Formula & Symmetry & Theory & Remark & Result \\
\hline
Au2SrZn & R-3m & optPBE-vdW & - & c13 37.10 GPa; c33 62.17 GPa; c44 22.31 GPa; unscreened plasma energy averaged over polarisation directions 5.747 eV; ab-plane unscreened plasma frequency 6.607 eV; intraband plasma energy for polarisation parallel to the c axis 3.433 eV \\
AgBr2Li3 & I4/mmm & PBEsol & - & c13 12.52 GPa; c33 45.75 GPa; c44 10.91 GPa; Poisson's ratio (Voigt–Reuss–Hill average) 0.264; longitudinal wave velocity of the polycrystalline aggregate 3.371 km s⁻¹; polycrystalline transverse sound velocity 1.910 km s⁻¹ \\
Ag2BiGaO4 & P-3m1 & HSE06 & - & c13 83.02 GPa; c33 329.4 GPa; c44 11.12 GPa; Poisson's ratio (Voigt–Reuss–Hill average) 0.402; longitudinal wave velocity of the polycrystalline aggregate 4.239 km s⁻¹; polycrystalline transverse sound velocity 1.713 km s⁻¹ \\
MgPbSSe & R3m & r²SCAN & - & c13 43.15 GPa; c33 107.3 GPa; c44 40.19 GPa; Poisson's ratio (Voigt–Reuss–Hill average) 0.273; longitudinal wave velocity of the polycrystalline aggregate 4.186 km s⁻¹; polycrystalline transverse sound velocity 2.340 km s⁻¹ \\
NbTi3 & I4/mmm & r²SCAN & - & c13 126.0 GPa; c33 153.1 GPa; c44 57.33 GPa; Poisson's ratio (Voigt–Reuss–Hill average) 0.403 \\
BNaO4V & I-4 & PBEsol & - & c13 52.13 GPa; c33 107.8 GPa; c44 26.24 GPa; largest local magnetic moment (spin contribution) 0.777 μB; Poisson's ratio (Voigt–Reuss–Hill average) 0.313; longitudinal wave velocity of the polycrystalline aggregate 6.155 km s⁻¹ \\
Ba2CoAl & R3m & PBEsol & - & c13 5.71 GPa; c33 21.09 GPa; c44 2.69 GPa; Poisson's ratio (Voigt–Reuss–Hill average) 0.404; longitudinal wave velocity of the polycrystalline aggregate 2.221 km s⁻¹; polycrystalline transverse sound velocity 0.890 km s⁻¹ \\
Sc2MoO6 & I-42m & PBEsol & - & c13 115.7 GPa; c33 258.1 GPa; c44 51.82 GPa; Poisson's ratio (Voigt–Reuss–Hill average) 0.344; longitudinal wave velocity of the polycrystalline aggregate 7.279 km s⁻¹; polycrystalline transverse sound velocity 3.554 km s⁻¹ \\
Mn2ScSi2 & I4/mmm & PBEsol & - & c13 107.3 GPa; c33 272.0 GPa; c44 89.58 GPa; largest local magnetic moment (spin contribution) 1.685 μB; Poisson's ratio (Voigt–Reuss–Hill average) 0.345 \\
FePb2 & P42/mnm & PBEsol & not the ground state & c13 10.16 GPa; c33 58.85 GPa; c44 35.48 GPa; largest local magnetic moment (spin contribution) 1.302 μB; Poisson's ratio (Voigt–Reuss–Hill average) 0.118; longitudinal wave velocity of the polycrystalline aggregate 2.688 km s⁻¹ \\
CsMg2Cd2P3 & P4mm & PBEsol & - & c13 13.98 GPa; c33 43.74 GPa; c44 11.72 GPa; Poisson's ratio (Voigt–Reuss–Hill average) 0.248; longitudinal wave velocity of the polycrystalline aggregate 3.776 km s⁻¹; polycrystalline transverse sound velocity 2.187 km s⁻¹ \\
IrNaS2 & R3m & PBEsol & - & c13 44.21 GPa; c33 91.15 GPa; c44 12.12 GPa; Poisson's ratio (Voigt–Reuss–Hill average) 0.337; longitudinal wave velocity of the polycrystalline aggregate 4.221 km s⁻¹; polycrystalline transverse sound velocity 2.094 km s⁻¹ \\